Sr2HgMoO6 [C2/m] was studied in r²SCAN, where its average volume per atom equals 14 A^3/atom.